Simulation summary

At the DD-PBE0 on HSE06 geometries level, the F–vacancy complex (F_O–V_Si) in α-quartz silicon dioxide (space group P3_221) (charge -2, spin 1/2, about C1 symmetry, nucleus: O with 2 Si at 1.61 to 1.81 Å, part of the defect, 3.88 Å from the atom with the most spin) (remark: HSE06, which gave the structure, may spread the hole too far) shows an isotropic ¹⁷O hyperfine coupling a of 0.07 MHz, an axial ¹⁷O hyperfine coupling b (A∥ = a + 2b) of -0.15 MHz, a quadrupole coupling eQVzz/h of ¹⁷O of -4.21 MHz and a net spin on the atom (in its Voronoi cell) of 0.000 electrons.
According to HSE06, a Co-on-Ga substitution in InGaZnO4 (IGZO) (space group P2/m) (Ga and Zn ordered in rows, charge +1, spin 3/2, about Cs symmetry, nucleus: O with 1 Co at 1.84 Å, 1 Ga at 1.93 Å and 1 Zn at 2.04 Å, 1.84 Å from the atom with the most spin, mean of 2 alike) (remark: the ground state is unsure) has an isotropic ¹⁷O hyperfine coupling a of -18.9 MHz, an axial ¹⁷O hyperfine coupling b (A∥ = a + 2b) of -3.43 MHz, a quadrupole coupling eQVzz/h of ¹⁷O of 5.43 MHz, a field-gradient asymmetry η of 0.63, a net spin on the atom (in its Voronoi cell) of 0.199 electrons and a net s spin on the atom (in its PAW sphere) of 0.008 electrons.
According to DD-PBE0 on HSE06 geometries, the C–H complex (C_O–H_i) in monoclinic hafnia (space group P2_1/c) (charge 0, spin 1/2, on the O site with 3 Hf at a mean 2.08 Å, about C1 symmetry, nucleus: O with 4 Hf at 2.15 to 2.26 Å, 2.86 Å from the atom with the most spin) (remark: this charge is never the stable one) has an isotropic ¹⁷O hyperfine coupling a of -13.5 MHz, an axial ¹⁷O hyperfine coupling b (A∥ = a + 2b) of -4.60 MHz, a quadrupole coupling eQVzz/h of ¹⁷O of -0.66 MHz and a net spin on the atom (in its Voronoi cell) of 0.033 electrons.
According to PBEsol on HSE06 geometries, C on O's site in HfZrO4 (space group Pc) (polar orthorhombic phase, Hf and Zr in alternate (001) planes, charge +1, spin 1/2, on the O site with 2 Hf and 2 Zr at a mean 2.19 Å, about C1 symmetry, nucleus: O with 2 Zr at 2.04 to 2.18 Å and 1 Hf at 2.10 Å, 2.72 Å from the atom with the most spin) (remark: this charge is never the stable one) has an isotropic ¹⁷O hyperfine coupling a of -7.62 MHz, an axial ¹⁷O hyperfine coupling b (A∥ = a + 2b) of -5.30 MHz, a quadrupole coupling eQVzz/h of ¹⁷O of 1.08 MHz and a net spin on the atom (in its Voronoi cell) of 0.039 electrons.
At the DD-PBE0 on HSE06 geometries level, a P-on-Al substitution in α-aluminum oxide (space group R-3c) (charge +1, spin 1/2, about C3 symmetry, nucleus: O with 1 P at 1.64 Å and 3 Al at 1.94 to 2.16 Å, 1.64 Å from the atom with the most spin, mean of 3 alike) (remark: this charge is never the stable one) shows an isotropic ¹⁷O hyperfine coupling a of -50.1 MHz, an axial ¹⁷O hyperfine coupling b (A∥ = a + 2b) of -9.67 MHz, a quadrupole coupling eQVzz/h of ¹⁷O of -6.17 MHz and a net spin on the atom (in its Voronoi cell) of 0.052 electrons.
At the DD-PBE0 on HSE06 geometries level, a Se-on-O substitution in wurtzite zinc(II) oxide (space group P6_3mc) (charge +1, spin 1/2, about C1 symmetry, nucleus: O with 4 Zn at 1.92 to 2.00 Å, 3.25 Å from the atom with the most spin) shows an isotropic ¹⁷O hyperfine coupling a of -8.57 MHz, an axial ¹⁷O hyperfine coupling b (A∥ = a + 2b) of -9.15 MHz, a quadrupole coupling eQVzz/h of ¹⁷O of -1.17 MHz and a net spin on the atom (in its Voronoi cell) of 0.053 electrons.
At the DD-PBE0 on HSE06 geometries level, the P–O complex (P_Si–O_i) in 4H-silicon carbide (space group P6_3mc) (4H polytype, charge 0, spin 1/2, on the hexagonal site of Si, about Cs symmetry, nucleus: O with 1 C at 1.41 Å and 1 P at 1.59 Å, part of the defect, 1.59 Å from the atom with the most spin) (remark: this charge is never the stable one) shows an isotropic ¹⁷O hyperfine coupling a of -66.5 MHz, an axial ¹⁷O hyperfine coupling b (A∥ = a + 2b) of -1.41 MHz, a quadrupole coupling eQVzz/h of ¹⁷O of -9.64 MHz and a net spin on the atom (in its Voronoi cell) of 0.017 electrons.
At the DD-PBE0 on HSE06 geometries level, a C-on-O substitution in m-zirconium dioxide (charge +3, spin 1/2, on the O site with 3 Zr at a mean 2.09 Å, about C1 symmetry, nucleus: O with 1 C at 1.38 Å and 2 Zr at 2.21 to 2.23 Å, 1.38 Å from the atom with the most spin) shows an isotropic ¹⁷O hyperfine coupling a of -10.4 MHz, an axial ¹⁷O hyperfine coupling b (A∥ = a + 2b) of -18.7 MHz, a quadrupole coupling eQVzz/h of ¹⁷O of -7.17 MHz and a net spin on the atom (in its Voronoi cell) of 0.107 electrons.
According to HSE06, a Fe-on-Sn substitution in rutile stannic oxide (charge -1, spin 5/2, about D2h symmetry, nucleus: O with 2 Sn at 2.04 Å and 1 Fe at 2.05 Å, 2.05 Å from the atom with the most spin, mean of 2 alike) has an isotropic ¹⁷O hyperfine coupling a of -13.9 MHz, an axial ¹⁷O hyperfine coupling b (A∥ = a + 2b) of -2.12 MHz, a quadrupole coupling eQVzz/h of ¹⁷O of 6.12 MHz, a field-gradient asymmetry η of 0.29, a net spin on the atom (in its Voronoi cell) of 0.084 electrons and a net s spin on the atom (in its PAW sphere) of 0.008 electrons.
According to r²SCAN on HSE06 geometries, a N-on-O substitution in anatase (titania) (charge 0, spin 1/2, about C2v symmetry, nucleus: O with 3 Ti at 1.92 to 1.99 Å, 3.12 Å from the atom with the most spin, mean of 2 alike) (remark: this charge is never the stable one; in a test radical the isotropic part was over 25% off the all-electron value) has an isotropic ¹⁷O hyperfine coupling a of -1.89 MHz and an axial ¹⁷O hyperfine coupling b (A∥ = a + 2b) of -1.75 MHz.